Computed values

Pt2Te (P63/mmc), +1.5% uniaxial strain along [1-100] / hybrid DFT (HSE06) / calculated band gap: 0.00 eV
O2Pb (Pnnm), at 4.5 GPa / HISS / calculated band gap: 1.32 eV [experimental value: O2Pb (β, P42/mnm) at ambient pressure: optical gap 1.7 eV]
Al2Cu2SSeTe2 (C2), +3% uniaxial strain along [010] / mBJ / calculated band gap: 1.44 eV
Cl6Na2Th (P-31m) / vdW-DF2 / calculated band gap: 4.23 eV
Cl5Fr2OW (I4mm) / DFT (r2SCAN) / calculated band gap: 0.00 eV
N2OTiZr (C2/m) / HISS+SOC / calculated band gap: 2.04 eV
W2V2Si3Ge (Pm) / DFT (r2SCAN) / calculated band gap: 0.00 eV
Au2AgAl (Immm) / hybrid DFT (HSE06) / calculated band gap: 0.00 eV
CuI6Sr2 (C2/m) / DFT (r2SCAN) / calculated band gap: 0.00 eV
GaO (Immm), at 8 GPa / DFT-LDA / calculated band gap: 2.25 eV
GeInS3 (P-31m) / GW (G0W0 from HSE06) / calculated band gap: 2.38 eV
Ag2BaSrZn2 (P-3m1) / DFT (PBEsol) / calculated band gap: 0.00 eV
BiSSb3Te5 (Pm), +1.2% uniaxial strain along [001] / HISS+SOC (remark: doubtful: the gap is so narrow that the bands may be crossed or inverted) / calculated band gap: 0.14 eV
Zr6AuAg (Pm-3) / r2SCAN+SOC / calculated band gap: 0.00 eV
Al2Mo (Pmmn), on the lattice of TiAl2 / hybrid DFT (HSE06) / calculated band gap: 0.00 eV [experimental value: unstrained Al2Mo (phase not stated): band gap 0 eV (metallic, no gap)]
LuTlS2 (R-3m) / HSE03 / calculated band gap: 1.61 eV